MnCo2CuN (P4/mmm) | r²SCAN | colour CIELAB (L*): 74 | colour CIELAB (a*): 3 | colour CIELAB (b*): 0.00 | colour CIELAB (C*): 3
orthorhombic Ga4ZrSc2 (Immm, orthorhombic) | r²SCAN | shear modulus: 56.7 GPa | Young's modulus: 141 GPa | Poisson ratio: 0.25 | density: 5.77 g/cm³ | hydrostatic bulk modulus: 88.9 GPa | universal anisotropy index: 1.5
cubic GdLiFr2Br6 (Fm-3m, cubic) | r2SCAN+rVV10 | energy of formation: -2.1 eV/atom
Mg3In4Bi (C2/m) | r²SCAN | interband ε2 (3 eV): 7.6 | interband ε2 (5 eV): 1.6
TiBr3 (P-1) | r2SCAN+U+rVV10 | shear modulus: 10.7 GPa | Young's modulus: 26.5 GPa | Poisson ratio: 0.24 | density: 4.17 g/cm³ | hydrostatic bulk modulus: 16.2 GPa | universal anisotropy index: 1.5; vs experiment: TiBr3 (phase not stated): density = 4.24 g/cm³ (293 K, pycnometry)
trigonal InMgTbCl6 (P-31c, trigonal) | r2SCAN+rVV10 | distance to the next valence band: 0.46 eV
orthorhombic ZnAuCuRh (Pmmm, orthorhombic) | r²SCAN | states at the Fermi level: 0.55 per eV per atom
Sr2Al2SiO7 (P21) | r2SCAN + SOC | valence spin splitting: 12 meV | valence spin splitting coefficient α: 0.07 eV Å | conduction spin splitting: 0.00 meV
triclinic RhSi4As4 (P1, triclinic) | r²SCAN | interband ε2 (3 eV): 17 | interband ε2 (5 eV): 16
V4MoRh5 (P4/mmm) | r²SCAN | volume: 14 Å³/atom
tetragonal AlIrZr4 (I422, tetragonal) | r²SCAN | plasma frequency: 2.78 eV | rms Fermi velocity: 2.79 ×10⁵ m/s | resistivity times mean free path: 19.2 ×10⁻¹⁶ Ω m² | lowest plasma frequency: 1.70 eV | highest plasma frequency: 4.17 eV | resistivity times mean free path along best axis: 9.21 ×10⁻¹⁶ Ω m²
tetragonal CuTc4Ti5 (P4/mmm, tetragonal) | r²SCAN | electrons per atom (filled shells, Ti 3d): 2.9 | band centre from the Fermi level (filled shells, Ti 3d): -1.89 eV | electrons per atom (filled shells, Tc 4d): 6.3 | band centre from the Fermi level (filled shells, Tc 4d): -2.05 eV | electrons per atom (filled shells, Cu 3d): 9.6 | band centre from the Fermi level (filled shells, Cu 3d): -3.61 eV